Simulation summary

compound & system & method & remark & result \\
\hline
amorphous In-Zn-O with In:Zn = 5:1 & O atom (bonded to 3 In and 1 Zn at 2.04 to 2.28 Å), pristine structure from quench run 7 & r2SCAN with semicore states & such values missed their lab check; a learned potential made the glass; the sign means little, as η is near 1 & ¹⁷O NMR quadrupolar coupling parameter C_Q -3.34 MHz \\
amorphous Ga-Zn-O with Ga:Zn = 1:1 & O atom (bonded to 2 Ga and 2 Zn; 3.12 Å from the defect) at an O vacancy with one H 4.0 Å away (charge -1; as H on metal; the missing O was bonded to 2 Ga and 2 Zn; the metals nearest to the vacant site are Ga at 1.3 Å, Zn at 1.8 Å, Zn at 2.1 Å, Zn at 3.2 Å and Zn at 3.4 Å) & LAK on r2SCAN geometries & such values missed their lab check; a learned potential made the glass; metals trap two of the electrons & ¹⁷O NMR quadrupolar coupling parameter C_Q -1.83 MHz \\
amorphous In-Ga-Zn oxide (In:Ga:Zn = 1:3:6) & O atom (bonded to 2 Ga and 1 Zn; 2.72 Å from the defect) at an O vacancy holding one H (charge -1; as H on metal; the missing O was bonded to 1 Ga and 2 Zn; nearest metals Ga at 1.8 Å, Zn at 1.9 Å, Zn at 2.5 Å, Ga at 2.9 Å and Zn at 3.4 Å) & HSE06 on r2SCAN geometries & such values missed their lab check; a learned potential made the glass; it may ionize in a larger cell; metals trap two of the electrons, and in HSE06 such forms are almost never as stable as charge +1 & ¹⁷O NMR quadrupolar coupling parameter C_Q 4.40 MHz \\
amorphous In-Ga-O with In:Ga = 3:1 & O atom (bonded to 2 In and 1 Ga at 1.90 to 2.18 Å) (the higher in coupling of 2 such), pristine structure from quench run 8 & LAK on r2SCAN geometries & such values missed their lab check; a learned potential made the glass & ¹⁷O NMR quadrupolar coupling parameter C_Q 4.51 MHz \\
amorphous In-Ga-Zn-O (In:Ga:Zn = 4:1:1) & O atom (bonded to 1 In, 1 Ga and 1 Zn; 2.66 Å from the defect) at an O vacancy (charge +2; the missing O was bonded to 2 In and 1 Zn; nearest metals In at 2.3 Å, Zn at 2.4 Å, In at 2.6 Å, Zn at 2.9 Å and In at 3.1 Å) & r2SCAN & such values missed their lab check; a learned potential made the glass & ¹⁷O NMR quadrupolar coupling parameter C_Q 5.11 MHz; asymmetry parameter of the nuclear quadrupole interaction 0.47 \\
amorphous In-Ga-Zn-O (In:Ga:Zn = 2:1:1) & O atom (bonded to 1 In and 2 Ga; 2.86 Å from the defect) at an O vacancy holding one H (charge +1; as H on metal; the missing O was bonded to 3 In and 1 Zn; nearest metals In at 2.0 Å, Zn at 2.0 Å, In at 2.3 Å, In at 2.4 Å and Ga at 3.2 Å) & HSE06 on r2SCAN geometries & such values missed their lab check; a learned potential made the glass & ¹⁷O NMR quadrupolar coupling parameter C_Q 5.63 MHz \\
amorphous In-Ga-Zn-O (In:Ga:Zn = 1:1:2) & O atom (bonded to 2 In, 1 Ga and 1 Zn; 2.92 Å from the defect) at an O vacancy (charge +2; the missing O was bonded to 1 In, 1 Ga and 1 Zn; nearest metals In at 2.2 Å, Ga at 2.3 Å, Zn at 2.4 Å, Zn at 3.2 Å and Zn at 3.3 Å) & LAK on r2SCAN geometries & such values missed their lab check; a learned potential made the glass & ¹⁷O NMR quadrupolar coupling parameter C_Q -2.87 MHz \\
amorphous In-Ga-O with In:Ga = 1:1 & O atom (bonded to 3 In and 1 Ga at 1.88 to 2.36 Å) (the lower in coupling of 2 such), pristine structure from quench run 7 & r2SCAN with semicore states & such values missed their lab check; a learned potential made the glass & ¹⁷O NMR quadrupolar coupling parameter C_Q -2.30 MHz \\
amorphous In-Zn-O with In:Zn = 1:1 & O atom (bonded to 1 In and 3 Zn at 1.95 to 2.14 Å), pristine structure from quench run 7 & r2SCAN with semicore states & such values missed their lab check; a learned potential made the glass & ¹⁷O NMR quadrupolar coupling parameter C_Q -2.99 MHz \\
amorphous Ga-Zn-O with Ga:Zn = 2:1 & O atom (bonded to 2 Ga and 1 Zn at 1.84 to 2.00 Å), pristine structure from quench run 6 & LAK on r2SCAN geometries & such values missed their lab check; a learned potential made the glass & ¹⁷O NMR quadrupolar coupling parameter C_Q 4.62 MHz \\
amorphous Ga-Zn oxide (Ga:Zn = 1:5) & O atom (bonded to 2 Ga and 1 Zn at 1.86 to 2.04 Å), defect-free, quenched sample 6 & r2SCAN with semicore states & such values missed their lab check; a learned potential made the glass & ¹⁷O NMR quadrupolar coupling parameter C_Q 4.31 MHz \\
amorphous Ga-Zn-O with Ga:Zn = 5:1 & O atom (bonded to 2 Ga and 2 Zn; to 2 Ga and 1 Zn without the defect; 3.91 Å from the defect) at interstitial H (charge -1; as a hydroxyl; nearest metals Zn at 2.5 Å, Ga at 2.5 Å, Zn at 2.6 Å, Ga at 2.8 Å and Ga at 3.0 Å) & HSE06 on r2SCAN geometries & such values missed their lab check; a learned potential made the glass; metals trap two of the electrons & ¹⁷O NMR quadrupolar coupling parameter C_Q -3.48 MHz \\
amorphous In-Ga-Zn oxide (In:Ga:Zn = 5:1:6) & O atom (bonded to 4 In; 2.89 Å from the defect) at an O vacancy holding one H (charge +1; as H on metal; the missing O was bonded to 2 In and 2 Zn; nearest metals Zn at 1.7 Å, In at 2.0 Å, In at 2.6 Å, Zn at 2.8 Å and Zn at 3.0 Å) & LAK on r2SCAN geometries & such values missed their lab check; a learned potential made the glass; the sign means little, as η is near 1 & ¹⁷O NMR quadrupolar coupling parameter C_Q -3.15 MHz \\
amorphous In-Ga-Zn-O (In:Ga:Zn = 3:1:1) & O atom (bonded to 3 In; 3.72 Å from the defect) at an O vacancy with one H 3.4 Å away (charge -1; as H on metal; the missing O was bonded to 2 In, 1 Ga and 1 Zn; the metals nearest to the vacant site are In at 1.9 Å, In at 1.9 Å, In at 2.5 Å, Zn at 2.5 Å and Ga at 3.3 Å) & r2SCAN & such values missed their lab check; a learned potential made the glass; metals trap two of the electrons, and in HSE06 such forms are almost never as stable as charge +1 & ¹⁷O NMR quadrupolar coupling parameter C_Q 5.06 MHz; asymmetry parameter of the nuclear quadrupole interaction 0.28 \\
amorphous In-Ga-O with In:Ga = 1:2 & O atom (bonded to 1 In and 2 Ga at 1.82 to 2.11 Å), pristine structure from quench run 7 & LAK on r2SCAN geometries & such values missed their lab check; a learned potential made the glass & ¹⁷O NMR quadrupolar coupling parameter C_Q 5.64 MHz \\
amorphous In-Ga-Zn oxide (In:Ga:Zn = 3:2:1) & O atom (bonded to 1 Ga and 3 Zn at 1.85 to 2.20 Å), defect-free, quenched sample 6 & LAK on r2SCAN geometries & such values missed their lab check; a learned potential made the glass; the sign means little, as η is near 1 & ¹⁷O NMR quadrupolar coupling parameter C_Q -3.04 MHz \\
amorphous In-Zn oxide (In:Zn = 1:3) & O atom (bonded to 2 In and 2 Zn; 2.78 Å from the defect) at an O vacancy holding two H (charge 0; as two H on metals; the missing O was bonded to 1 In and 3 Zn; nearest metals In at 2.0 Å, Zn at 2.1 Å, Zn at 2.1 Å, Zn at 2.3 Å and In at 3.3 Å) & LAK on r2SCAN geometries & such values missed their lab check; a learned potential made the glass & ¹⁷O NMR quadrupolar coupling parameter C_Q 1.96 MHz \\
amorphous In-Zn oxide (In:Zn = 1:2) & O atom (neighbours Zn at 1.89 Å (which has 5 O), Zn at 1.98 Å (2 O), Zn at 2.01 Å (5 O), In at 2.16 Å (6 O); 3.8 Å from the defect) at an O vacancy holding one H (charge -1; as H on metal; the missing O was bonded to 5 Zn; nearest metals Zn at 1.8 Å, Zn at 1.9 Å, Zn at 2.1 Å, Zn at 2.2 Å and Zn at 2.3 Å) & LAK on r2SCAN geometries & such values missed their lab check; a learned potential made the glass; it may ionize in a larger cell; metals trap two of the electrons, and in HSE06 such forms are almost never as stable as charge +1 & ¹⁷O NMR quadrupolar coupling parameter C_Q -1.43 MHz; asymmetry parameter of the nuclear quadrupole interaction 0.28 \\
amorphous In-Ga-O with In:Ga = 2:1 & O atom (bonded to 3 In and 1 Ga; to 2 In and 1 Ga without the defect; 2.91 Å from the defect) at an O vacancy holding one H (charge +1; as H on metal; the missing O was bonded to 1 In and 2 Ga; nearest metals In at 1.6 Å, Ga at 1.9 Å, Ga at 3.2 Å, In at 3.2 Å and Ga at 3.3 Å) & r2SCAN & such values missed their lab check; a learned potential made the glass; includes a lasting rearrangement of the glass & ¹⁷O NMR quadrupolar coupling parameter C_Q 2.26 MHz; asymmetry parameter of the nuclear quadrupole interaction 0.84 \\
amorphous In-Zn-O with In:Zn = 1:5 & O atom (bonded to 1 In and 3 Zn; 2.75 Å from the defect) (the lower in coupling of 2 such) at an O vacancy holding two H (charge 0; as two H on metals; the missing O was bonded to 4 Zn; nearest metals Zn at 1.9 Å, Zn at 1.9 Å, Zn at 2.3 Å, Zn at 2.4 Å and Zn at 3.1 Å) & HSE06 on r2SCAN geometries & such values missed their lab check; a learned potential made the glass & ¹⁷O NMR quadrupolar coupling parameter C_Q -2.61 MHz \\
amorphous In-Ga-Zn-O (In:Ga:Zn = 2:1:3) & O atom (bonded to 1 In, 1 Ga and 2 Zn; 3.38 Å from the defect) at an O vacancy (charge +2; the missing O was bonded to 1 Ga and 3 Zn; nearest metals Zn at 2.2 Å, Ga at 2.2 Å, Zn at 2.2 Å, Zn at 2.6 Å and Ga at 3.2 Å) & r2SCAN & such values missed their lab check; a learned potential made the glass; includes a lasting rearrangement of the glass; the sign means little, as η is near 1 & ¹⁷O NMR quadrupolar coupling parameter C_Q 2.84 MHz; asymmetry parameter of the nuclear quadrupole interaction 0.96 \\
In2O3 in the amorphous phase & O atom (bonded to 4 In at 2.22 to 2.32 Å), pristine structure from quench run 5 & LAK on r2SCAN geometries & such values missed their lab check; a learned potential made the glass; the sign means little, as η is near 1 & ¹⁷O NMR quadrupolar coupling parameter C_Q 2.08 MHz \\
amorphous In-Ga-Zn-O (In:Ga:Zn = 1:2:1) & O atom (bonded to 1 Ga and 2 Zn at 1.80 to 1.93 Å), pristine structure from quench run 6 & r2SCAN with semicore states & such values missed their lab check; a learned potential made the glass & ¹⁷O NMR quadrupolar coupling parameter C_Q 5.15 MHz \\
a-InGaZnO4 obtained at a quenching rate of 3 K ps⁻¹ & O atom (bonded to 1 In, 1 Ga and 2 Zn; 2.64 Å from the defect) at an O vacancy with one H 3.6 Å away (charge -1; as H on metal; the missing O was bonded to 2 In and 1 Zn; the metals nearest to the vacant site are Zn at 1.4 Å, Ga at 1.5 Å, In at 2.4 Å, Zn at 2.9 Å and Zn at 3.5 Å) & HSE06 on r2SCAN geometries & such values missed their lab check; a learned potential made the glass; metals trap two of the electrons, and in HSE06 such forms are almost never as stable as charge +1 & ¹⁷O NMR quadrupolar coupling parameter C_Q 2.52 MHz \\